DFT results

Q: What does DD-PBE0 give for KTlS (Pnma)?
A: The calculated E<sub>g</sub> is 2.17 eV.

Task: estimate the vdW-DF-cx result for KTlZn2P2 (P-3m1).
Answer: calculated minimum direct band gap 1.181 eV

Q: What does PBEsol give for In<sub>5</sub>MgO<sub>8</sub> (F-43m)?
A: The enthalpy of formation is -1.75 eV atom⁻¹.

Q: What does HSE06 give for Hf<sub>2</sub>PbSrO<sub>6</sub> (Imm2) ((100) plane strained biaxially by +1.5%, remaining dimensions unchanged)?
A: The average nearest-neighbor distance ⟨d<sub>NN</sub>⟩ is 2.173 Å, the shortest O–neighbor distance in the first coordination shell is 2.069 Å and the distance from oxygen to the furthest atom in its first coordination sphere is 2.108 Å.

Q: What does PBEsol give for Co<sub>2</sub>UGe<sub>2</sub> (I4/mmm) (remark: doubtful)?
A: The magnetization M is 0.54 μB per atom.

Task: estimate the PBEsol result for FeCo5Li2 (I4/mmm) (-1.6% uniaxial strain along [100]).
Answer: magnetization M 1.24 μB per atom

Q: What does r²SCAN+rVV10 give for VInO3 (P63/mmc)?
A: The magnetization M is 0.40 μB per atom.

Q: What does r²SCAN-L give for Sn<sub>3</sub>Zr<sub>2</sub>S<sub>2</sub>Se<sub>8</sub> (P3m1) (remark: doubtful: it includes the strain energy of another functional's geometry)?
A: The enthalpy of formation is -0.87 eV atom⁻¹.

Q: What does SevenNet-0 (machine-learned potential) give for SrCuSb (P4/nmm) (remark: without LO-TO splitting)?
A: The highest optical phonon frequency at Γ is 138 cm-1.

Task: estimate the MACE-MPA-0 (machine-learned potential) result for FeLaN<sub>2</sub> (P3<sub>1</sub>21).
Answer: volume per atom 14.0 Å³/atom

Q: What does HSEsol give for PdNiPt<sub>8</sub>La<sub>2</sub> (P6/mmm) ((10-10) plane strained biaxially by +2%, remaining dimensions unchanged)?
A: The calculated E<sub>g</sub> is 0.00 eV.

Task: estimate the GAM result for Sn<sub>2</sub>CaKO<sub>6</sub> (Cmmm).
Answer: DOS within ~0.2 eV of E<sub>F</sub> 0.712 states/eV per atom

Q: What does AM05 give for In<sub>2</sub>V<sub>3</sub>TiC<sub>2</sub> (P3m1) (remark: doubtful: it includes the strain energy of another functional's geometry)?
A: The enthalpy of formation is -0.50 eV atom⁻¹.

Task: estimate the rVV10 result for PtCoBr<sub>6</sub> (C2/m) (ferromagnetic).
Answer: maximum local spin moment 2.431 μB

Q: What does LDA (VWN) give for Ga<sub>4</sub>Ta<sub>2</sub>Sc (I4/mmm)?
A: The calculated E<sub>g</sub> is 0.00 eV.

Q: What does HSE06 give for LiTiRhGe (F-43m)?
A: The enthalpy of formation is -0.88 eV atom⁻¹.